Calculated properties

1. GaAl6BN8 (space group F-43m), neutral N vacancy (next to 3 Al and 1 Ga), 32-atom cell, from the pure elements: r2SCAN defect formation energy 5.50 eV
2. KIBr6 (space group P-1, #2), H_i^0, 24-atom cell, from the pure elements: HSE06 (remark: doubtful: it includes the strain energy of another functional's geometry) defect formation energy 0.51 eV
3. Pb7S3Se3Te (space group P1, #1), Te_Se^0 (site 3 of 3), 28-atom cell, from the pure elements: LDA (remark: doubtful: it includes the strain energy of another functional's geometry) defect formation energy 0.23 eV
4. Y2Pd3CuGa4 (space group P-4m2, #115), V_Pd^0 (4-fold site), 30-atom cell, from the pure elements: SOGGA (remark: doubtful: it includes the strain energy of another functional's geometry) defect formation energy 1.63 eV
5. HgZnSTe (space group I212121, #24), S_i^0, 32-atom cell, from the pure elements: PBEsol defect formation energy 1.07 eV
6. V6MoFe (space group P4/mmm), neutral Mo vacancy, 32-atom cell, from the pure elements: HSE06 (remark: doubtful: it includes the strain energy of another functional's geometry) defect formation energy 4.19 eV
7. Nb4VN5 (space group P-6m2, #187), Vac_V^0, 40-atom cell, from the pure elements: PBEsol defect formation energy 4.21 eV
8. Al2Ge2O7 (space group P21/m, #11), V_Ge^0 (site 1 of 2), 44-atom cell, from the pure elements: r2SCAN+rVV10 (remark: doubtful) defect formation energy 8.97 eV
9. Sr2Ir4ZnSn3 (space group P-4m2, #115), V_Ir^0 (site 2 of 3), 30-atom cell, from the pure elements: r2SCAN defect formation energy 0.74 eV
10. Pt2NiSi4 (space group R-3m, #166), Pt_Si^0 (9-fold site), 28-atom cell, from the pure elements: BEEF-vdW defect formation energy 0.15 eV
11. Mg2Cd4S3Se3 (space group P3m1, #156), V_Se^0 (next to 1 Cd and 3 Mg), 48-atom cell, from the pure elements: r2SCAN+rVV10 (remark: doubtful: it includes the strain energy of another functional's geometry) defect formation energy 3.88 eV
12. Sc6InAl5 (space group Immm, #71), V_Sc^0 (next to 6 Al, 2 In and 6 Sc), 24-atom cell, from the pure elements: mBEEF (remark: doubtful: it includes the strain energy of another functional's geometry) defect formation energy 0.89 eV